DFT results

We ran r2SCAN+rVV10//rev-vdW-DF2 on MoO2(acac)2 adsorbed on Mo(110) precovered with 9.1 H per nm² (1.75 nm² cell, acac: acetylacetonate) (remark: the same calculation in rev-vdW-DF2 missed its lab check on clean surfaces; an adsorbed state may be short-lived) and found that its E_ads − E_ads(clean surface), positive if weaker is 0.43 eV.

We ran optB88-vdW//rev-vdW-DF2 on P-precovered Ru(0001) (5.9 P per nm²) with adsorbed Ru(PF₃) (cell cross-section 1.02 nm^2) (remark: the same calculation in rev-vdW-DF2 missed its lab check on clean surfaces; the surface itself rearranges; a bond is so stretched that an adsorbate may be little more than its pieces; a ligand is bound by another atom than usual) and found that its E_ads − E_ads(clean surface), positive if weaker is -0.75 eV.